Within r²SCAN, body-centered tetragonal In is found to have a density of 7.252 g/cm³, a mean distance to the nearest neighbour of 3.313 Å and a shortest distance between two atoms of 3.313 Å. As measured, In (I4/mmm) has a density of 7.31 g/cm³ (face-centred tetragonal, 293 K).
MgMn6Al3As3 (P-6m2) was studied in GGA-PBE, where its density equals 5.838 g/cm³, its mean distance to the nearest neighbour equals 2.567 Å, its lattice constant a equals 5.098 Å, its lattice constant c equals 8.338 Å and its mean distance from Al to its 6 nearest neighbours equals 2.558 Å.
Within GGA-PBE, Al5In3P6As2 (C2) is found to have a density of 3.612 g/cm³, a mean distance to the nearest neighbour of 2.440 Å, a lattice constant a of 23.59 Å, a lattice constant b of 5.722 Å, a lattice constant c of 5.721 Å and a β of the conventional cell of 103.9 °.
Within GGA-PBE, InGa3PBi3 (R3m) is found to have a density of 6.469 g/cm³, a mean distance to the nearest neighbour of 2.616 Å, a lattice constant a of 8.911 Å, a lattice constant c of 11.00 Å and a mean distance from Bi to its 4 nearest neighbours of 2.812 Å.
NiRu3Si8 (Pm-3m) was studied in GGA-PBE, where its density equals 5.511 g/cm³, its mean distance to the nearest neighbour equals 2.361 Å, its lattice constant a equals 5.612 Å, its mean distance from Ni to its 8 nearest neighbours equals 2.325 Å and its mean distance from Ru to its 8 nearest neighbours equals 2.467 Å.
Within GGA-PBE, Cu4SeSO10 (Cm) is found to have a density of 4.182 g/cm³, a mean distance to the nearest neighbour of 1.712 Å, a lattice constant a of 9.594 Å, a lattice constant b of 6.512 Å, a lattice constant c of 8.023 Å and a β of the conventional cell of 123.7 °.
LaScCo2Te2 (P-4m2) was studied in GGA-PBE, where its density equals 7.278 g/cm³, its mean distance to the nearest neighbour equals 2.720 Å, its mean distance from Sc to its 4 nearest neighbours equals 2.672 Å and its mean distance from La to its 4 nearest neighbours equals 2.817 Å.
B12P6As3BiSb2 (Pm) was studied in r²SCAN, where its density equals 4.996 g/cm³, its mean distance to the nearest neighbour equals 2.034 Å, its lattice constant a equals 5.880 Å, its lattice constant b equals 6.766 Å, its lattice constant c equals 8.294 Å and its β of the conventional cell equals 90.43 °.
Within r²SCAN, CsRbTl2Cl6 (F-43m) is found to have a density of 4.046 g/cm³, a mean distance to the nearest neighbour of 2.907 Å, a lattice constant a of 11.13 Å, a mean distance from Cs to its 12 nearest neighbours of 3.939 Å and a mean distance from Rb to its 12 nearest neighbours of 3.939 Å.
NaLiBi2O6 (R32) was studied in r²SCAN, where its density equals 7.164 g/cm³, its mean distance to the nearest neighbour equals 2.077 Å, its lattice constant a equals 5.569 Å, its lattice constant c equals 14.08 Å, its mean distance from Li to its 3 nearest neighbours equals 2.039 Å and its mean distance from Na to its 3 nearest neighbours equals 2.182 Å.
Within GGA-PBE, AlIn3N4 (P-43m) is found to have a density of 6.108 g/cm³, a mean distance to the nearest neighbour of 2.025 Å, a lattice constant a of 4.880 Å, a mean distance from In to its 4 nearest neighbours of 2.180 Å and a mean distance from Al to its 4 nearest neighbours of 1.933 Å.
Ta2NbVO10 (Pm) was studied in GGA-PBEsol, where its density equals 5.987 g/cm³, its mean distance to the nearest neighbour equals 1.869 Å, its lattice constant a equals 6.656 Å, its lattice constant b equals 3.745 Å, its lattice constant c equals 7.616 Å and its β of the conventional cell equals 103.5 °.
Within GGA-PBEsol, ScInAlGaO6 (R3) is found to have a density of 5.609 g/cm³, a mean distance to the nearest neighbour of 1.948 Å, a lattice constant a of 5.167 Å, a lattice constant c of 13.54 Å, a mean distance from Al to its 6 nearest neighbours of 1.940 Å and a mean distance from Ga to its 6 nearest neighbours of 2.016 Å.
ZnCd3S2Se2 (Pm) was studied in GGA-PBE, where its density equals 4.930 g/cm³, its mean distance to the nearest neighbour equals 2.520 Å, its lattice constant a equals 7.278 Å, its lattice constant b equals 4.187 Å, its lattice constant c equals 7.323 Å and its β of the conventional cell equals 109.4 °.
Within GGA-PBEsol, Sr3Zn6Sb2As4 (C2/m) is found to have a density of 5.684 g/cm³, a mean distance to the nearest neighbour of 2.655 Å, a lattice constant a of 7.426 Å, a lattice constant b of 12.84 Å, a lattice constant c of 7.342 Å and a β of the conventional cell of 90.72 °.
Within GGA-PBEsol, Li3AgCl4 (Pm-3m) is found to have a density of 3.116 g/cm³, a mean distance to the nearest neighbour of 2.622 Å, a lattice constant a of 5.243 Å, a mean distance from Li to its 6 nearest neighbours of 2.622 Å and a mean distance from Ag to its 6 nearest neighbours of 2.622 Å.
RuIr2NiSi8 (Pmmm) was studied in GGA-PBEsol, where its density equals 7.318 g/cm³, its mean distance to the nearest neighbour equals 2.383 Å, its lattice constant a equals 3.904 Å, its lattice constant b equals 5.673 Å, its lattice constant c equals 7.879 Å and its mean distance from Ir to its 8 nearest neighbours equals 2.456 Å.
K2Na2H4Se3S (Cm) was studied in r²SCAN, where its density equals 2.428 g/cm³, its mean distance to the nearest neighbour equals 1.912 Å, its lattice constant a equals 8.523 Å, its lattice constant b equals 10.09 Å, its lattice constant c equals 7.057 Å and its β of the conventional cell equals 116.4 °.
PbMg2IBr5 (Pm) was studied in PBE+D3(BJ), where its density equals 4.744 g/cm³, its mean distance to the nearest neighbour equals 2.822 Å, its lattice constant a equals 6.936 Å, its lattice constant b equals 4.025 Å, its lattice constant c equals 19.75 Å and its β of the conventional cell equals 96.69 °.
Within GGA-PBEsol, SnCSi6 (Pm) is found to have a density of 3.383 g/cm³, a mean distance to the nearest neighbour of 2.160 Å, a mean distance from Sn to its 4 nearest neighbours of 2.583 Å and a mean distance from C to its 4 nearest neighbours of 1.986 Å.
Within GGA-PBEsol, L10 NiPt (P4/mmm) is found to have a density of 16.43 g/cm³, a mean distance to the nearest neighbour of 2.604 Å, a mean distance from Ni to its 12 nearest neighbours of 2.629 Å and a mean distance from Pt to its 12 nearest neighbours of 2.629 Å.
Ge18SnC5 (P31m) was studied in GGA-PBEsol, where its density equals 5.622 g/cm³, its mean distance to the nearest neighbour equals 2.181 Å, its lattice constant a equals 6.426 Å, its lattice constant c equals 12.27 Å, its mean distance from Sn to its 4 nearest neighbours equals 2.594 Å and its mean distance from C to its 4 nearest neighbours equals 2.127 Å.
In4Sb3As (P-43m) was studied in GGA-PBE, where its density equals 5.432 g/cm³, its mean distance to the nearest neighbour equals 2.769 Å, its lattice constant a equals 6.503 Å, its mean distance from As to its 4 nearest neighbours equals 2.722 Å and its mean distance from Sb to its 4 nearest neighbours equals 2.848 Å.
Zn3HgTe4 (P-43m) was studied in GGA-PBEsol, where its density equals 6.424 g/cm³, its mean distance to the nearest neighbour equals 2.653 Å, its lattice constant a equals 6.167 Å, its mean distance from Hg to its 4 nearest neighbours equals 2.783 Å and its mean distance from Zn to its 4 nearest neighbours equals 2.635 Å.
LiSc2NbO6 (Pm) was studied in GGA-PBEsol, where its density equals 3.507 g/cm³, its mean distance to the nearest neighbour equals 1.950 Å, its lattice constant a equals 5.358 Å, its lattice constant b equals 3.421 Å, its lattice constant c equals 7.753 Å and its β of the conventional cell equals 107.8 °.
Within r²SCAN, SiGe3O8 (P2) is found to have a density of 5.896 g/cm³, a mean distance to the nearest neighbour of 1.821 Å, a lattice constant a of 4.256 Å, a lattice constant b of 5.260 Å, a lattice constant c of 4.705 Å and a β of the conventional cell of 90.62 °.
HfTiSn2S8 (C2/m) was studied in GGA-PBE, where its density equals 4.284 g/cm³, its mean distance to the nearest neighbour equals 2.511 Å, its lattice constant a equals 12.56 Å, its lattice constant b equals 7.416 Å, its lattice constant c equals 7.166 Å and its β of the conventional cell equals 123.2 °.
Within GGA-PBE, In5GaP3As3 (P31m) is found to have a density of 4.937 g/cm³, a mean distance to the nearest neighbour of 2.545 Å, a lattice constant a of 7.323 Å, a lattice constant c of 6.965 Å, a mean distance from In to its 4 nearest neighbours of 2.629 Å and a mean distance from Ga to its 4 nearest neighbours of 2.452 Å.
Within GGA-PBEsol, Sn3GeSi8 (P1) is found to have a density of 3.872 g/cm³, a mean distance to the nearest neighbour of 2.407 Å, a lattice constant a of 6.978 Å, a lattice constant b of 7.001 Å, a lattice constant c of 7.015 Å and a mean distance from Ge to its 4 nearest neighbours of 2.480 Å.
Pt2CdGa3 (Pn-3m) was studied in GGA-PBEsol, where its density equals 10.72 g/cm³, its mean distance to the nearest neighbour equals 2.616 Å, its lattice constant a equals 6.041 Å, its mean distance from Cd to its 4 nearest neighbours equals 2.616 Å and its mean distance from Ga to its 4 nearest neighbours equals 2.616 Å.
Sc3AlInN5 (Cm) was studied in GGA-PBEsol, where its density equals 5.281 g/cm³, its mean distance to the nearest neighbour equals 2.156 Å, its lattice constant a equals 10.31 Å, its lattice constant b equals 3.147 Å, its lattice constant c equals 7.700 Å and its β of the conventional cell equals 119.2 °.
Within GGA-PBEsol, Cd3Zn2S3TeSe (P1) is found to have a density of 5.197 g/cm³, a mean distance to the nearest neighbour of 2.448 Å, a lattice constant a of 7.052 Å, a lattice constant b of 8.223 Å, a lattice constant c of 9.302 Å and a mean distance from Se to its 4 nearest neighbours of 2.589 Å.